Cd5SSe3Te in R3m by HSEsol → calculated min. direct gap 0.746 eV